Task: estimate the MACE-MPA-0 (machine-learned potential) result for Zn₂AuCu (space group P4/mmm).
Answer: softest optical mode frequency at q = 0 (negative if unstable) 81.31 cm⁻¹

Task: estimate the HISS result for Ta3Nb5Pt2 (space group Amm2).
Answer: N(E) within ~0.2 eV of EF 0.785 states/eV per atom